Calculated properties

crystal & case & theory & remark & total electron ionization (EI) cross-section maximum [Å²] \\
\hline
gaseous SiMe3(NC4H8) & name: trimethyl(pyrrolidino)silane & binary-encounter-Bethe (BEB) theory on Hartree-Fock orbitals with an ωB97M-V threshold & this method missed its lab check & 23.9 \\